In₃RhCa₄ [Pmm2, #25] by r2SCAN → calculated density 4.442 g/cc, ⟨d_NN⟩ 2.977 Å, lattice parameter a 4.179 Å, lattice parameter b 4.689 Å, length of lattice vector c 11.59 Å, ⟨d_NN⟩ (In site, 2-fold coordination) 2.871 Å
Ga₂CuPd [P4/mmm, #123] by r2SCAN → calculated density 9.198 g/cc, ⟨d_NN⟩ 2.622 Å
beta-cobalt tetraborate, collinear AFM, moments changing sign from one (001) plane to the next by r2SCAN → calculated density 3.917 g/cc, ⟨d_NN⟩ 1.509 Å
FeNiF6 [R-3] by r2SCAN → calculated density 4.089 g/cc, ⟨d_NN⟩ 1.888 Å, lattice parameter a 4.947 Å, length of lattice vector c 13.14 Å, ⟨d_NN⟩ (Ni site, 6-fold coordination) 1.900 Å
In₂WOF₅ [I4mm, #107] by r2SCAN → calculated density 5.234 g/cc, ⟨d_NN⟩ 2.110 Å, lattice parameter a 5.964 Å, length of lattice vector c 9.356 Å, ⟨d_NN⟩ (In site, 12-fold coordination) 3.127 Å
In₄AsSb₃ [R3m, #160] by r2SCAN → calculated density 5.570 g/cc, ⟨d_NN⟩ 2.763 Å, lattice parameter a 4.560 Å, length of lattice vector c 44.67 Å, ⟨d_NN⟩ (As site, 4-fold coordination) 2.720 Å
Ni₄IrCo₃ [P4/mmm, #123] by r2SCAN → calculated density 11.10 g/cc, ⟨d_NN⟩ 2.494 Å, lattice parameter a 2.508 Å, length of lattice vector c 14.36 Å, ⟨d_NN⟩ (Ir site, 12-fold coordination) 2.580 Å
RhAsS [Pmn2₁, #31] by r2SCAN → calculated density 6.906 g/cc, ⟨d_NN⟩ 2.338 Å, lattice parameter a 3.661 Å, lattice parameter b 4.741 Å, length of lattice vector c 5.815 Å, ⟨d_NN⟩ (Rh site, 6-fold coordination) 2.422 Å; vs experiment: RhAsS (pyrite-type derivative): density 7.22 g/cm³ (298 K, X-ray density)
BaSeBr [Immm] by HSE06 → calculated density 4.414 g/cc, ⟨d_NN⟩ 2.982 Å, lattice parameter a 4.638 Å, lattice parameter b 6.218 Å, length of lattice vector c 15.46 Å, mean first-shell distance at the Se site 2.389 Å
SnNa₂MgS₄ [I-4, #82] by PBEsol → calculated density 2.621 g/cc, ⟨d_NN⟩ 2.504 Å, lattice parameter a 6.537 Å, length of lattice vector c 9.405 Å, ⟨d_NN⟩ (S site, 4-fold coordination) 2.605 Å
PdRh₂La₂Ge₃ [Amm2, #38] by r2SCAN → calculated density 8.339 g/cc, ⟨d_NN⟩ 2.670 Å, lattice parameter a 4.259 Å, lattice parameter b 4.204 Å, length of lattice vector c 17.97 Å, mean first-shell distance at the Ge site 2.500 Å
Cr₂As [Fm-3m, #225] by PBEsol (remark: not the ground state) → calculated density 6.754 g/cc, ⟨d_NN⟩ 2.426 Å, lattice parameter a 5.604 Å, ⟨d_NN⟩ (As site, 6-fold coordination) 2.426 Å; vs experiment: Cr2As (tetragonal, P4/nmm): density 7.04 g/cm³ (298 K)
iron(II) sulfide [P-6m2, #187] by PBEsol (remark: not the ground state) → calculated density 5.739 g/cc, ⟨d_NN⟩ 2.344 Å, lattice parameter a 3.153 Å, length of lattice vector c 2.953 Å, ⟨d_NN⟩ (Fe site, 6-fold coordination) 2.344 Å; vs experiment: FeS (hexagonal): density 4.84 g/cm³
Co3CuO [Pm-3m] by PBEsol → calculated density 8.336 g/cc, ⟨d_NN⟩ 2.009 Å, lattice parameter a 3.710 Å, ⟨d_NN⟩ (Co site, 2-fold coordination) 1.855 Å
In₃O [R-3c, #167] by r2SCAN → calculated density 7.330 g/cc, ⟨d_NN⟩ 2.480 Å, lattice parameter a 6.184 Å, length of lattice vector c 14.79 Å, ⟨d_NN⟩ (In site, 2-fold coordination) 2.480 Å
VTa2Si2 [P4/mbm] by r2SCAN → calculated density 10.50 g/cc, ⟨d_NN⟩ 2.475 Å, lattice parameter a 6.460 Å, length of lattice vector c 3.554 Å, ⟨d_NN⟩ (V site, 4-fold coordination) 2.531 Å
Mg5Hf3 [I4/mmm] by r2SCAN → calculated density 6.311 g/cc, ⟨d_NN⟩ 3.077 Å, lattice parameter a 4.359 Å, length of lattice vector c 18.19 Å, mean first-shell distance at the Hf site 3.268 Å
Li2PdSe2 [Cmc21] by PBEsol → calculated density 5.143 g/cc, ⟨d_NN⟩ 2.537 Å, lattice parameter a 3.670 Å, lattice parameter b 9.237 Å, length of lattice vector c 10.60 Å, mean first-shell distance at the Li site 2.829 Å
Ta2SnS2Se4 [P3m1] by r2SCAN+D3(BJ) → calculated density 6.897 g/cc, ⟨d_NN⟩ 2.595 Å, lattice parameter a 3.489 Å, length of lattice vector c 19.65 Å, ⟨d_NN⟩ (Sn site, 6-fold coordination) 2.580 Å
Al₂MnGe [Cmcm, #63], collinear AFM, moments changing sign from one (001) plane to the next by PBEsol → calculated density 5.232 g/cc, ⟨d_NN⟩ 2.480 Å
C₁₂H₁₆CdN₂Te₈ [C2/m, #12] by r2SCAN+D3(BJ) → calculated density 3.403 g/cc, ⟨d_NN⟩ 1.452 Å, lattice parameter a 14.80 Å, lattice parameter b 8.877 Å, length of lattice vector c 11.08 Å, lattice parameter β (conventional cell) 117.7 deg
Cr₂CuIO₆ [R3, #146] by r2SCAN → calculated density 5.968 g/cc, ⟨d_NN⟩ 1.998 Å, lattice parameter a 5.304 Å, length of lattice vector c 13.37 Å, ⟨d_NN⟩ (Cr site, 6-fold coordination) 1.997 Å
Mo₂Ba₂CO₅ [P4/mmm, #123] by r2SCAN → calculated density 6.911 g/cc, ⟨d_NN⟩ 2.181 Å, lattice parameter a 4.032 Å, length of lattice vector c 8.256 Å, ⟨d_NN⟩ (C site, 2-fold coordination) 1.950 Å
A15 AuV₃, -1% uniaxial strain parallel to [110] by r2SCAN → calculated density 10.25 g/cc, ⟨d_NN⟩ 2.487 Å, shortest V–neighbor distance in the first coordination shell 2.413 Å, first-shell V bond distance (max.) 2.985 Å, average transverse strain 0.356 %
Zr₃Cd₂O₈ [C2/m, #12] by r2SCAN → calculated density 5.614 g/cc, ⟨d_NN⟩ 2.103 Å, lattice parameter a 10.67 Å, lattice parameter b 6.456 Å, length of lattice vector c 5.540 Å, lattice parameter β (conventional cell) 103.8 deg
InGeSb [R3m, #160] by PBEsol → calculated density 6.572 g/cc, ⟨d_NN⟩ 2.844 Å, lattice parameter a 3.969 Å, length of lattice vector c 17.18 Å, ⟨d_NN⟩ (Sb site, 3-fold coordination) 2.758 Å
RhZnF₆ [P-3, #147] by r2SCAN → calculated density 4.880 g/cc, ⟨d_NN⟩ 1.921 Å, lattice parameter a 4.972 Å, length of lattice vector c 13.46 Å
Sn₂HgSr [Cmcm, #63] by r2SCAN → calculated density 7.247 g/cc, ⟨d_NN⟩ 2.989 Å, lattice parameter a 4.664 Å, lattice parameter b 19.93 Å, length of lattice vector c 5.181 Å, ⟨d_NN⟩ (Hg site, 5-fold coordination) 2.922 Å
SnGe₃P₄ [R-3m, #166] by r2SCAN+D3(BJ) → calculated density 4.174 g/cc, ⟨d_NN⟩ 2.366 Å, lattice parameter a 7.404 Å, length of lattice vector c 23.15 Å
Sr₄P₂ClI [R-3m, #166] by r2SCAN → calculated density 3.679 g/cc, ⟨d_NN⟩ 3.106 Å, lattice parameter a 4.482 Å, length of lattice vector c 44.75 Å, mean first-shell distance at the Sr site 3.091 Å
MgLa2SiSe6 [R-3] by r2SCAN → calculated density 5.454 g/cc, ⟨d_NN⟩ 2.586 Å, lattice parameter a 7.242 Å, length of lattice vector c 16.17 Å, ⟨d_NN⟩ (Se site, 2-fold coordination) 2.573 Å
Ru2PtNiSi4 [Amm2] by r2SCAN → calculated density 9.042 g/cc, ⟨d_NN⟩ 2.388 Å, lattice parameter a 3.408 Å, lattice parameter b 6.036 Å, length of lattice vector c 10.15 Å, ⟨d_NN⟩ (Ru site, 11-fold coordination) 2.679 Å